{"compound": "cubic WGa12", "space_group": "Im-3, cubic", "method": "r2SCAN", "remark": "doubtful", "DOS near E_F (about ±0.4 eV) [states/eV per atom]": 0.204}
{"compound": "orthorhombic Ir3Co13", "space_group": "Cmm2, orthorhombic", "method": "r2SCAN", "DOS near E_F (about ±0.4 eV) [states/eV per atom]": 0.869, "DOS spin polarization near E_F [%]": -41.98, "largest local magnetic moment (spin contribution) [μ_B]": 1.980}